With r²SCAN+rVV10, we obtain for Pt3SiGe4 [Pm] a DOS within ~0.2 eV of E_F of 0.283 states/eV per atom.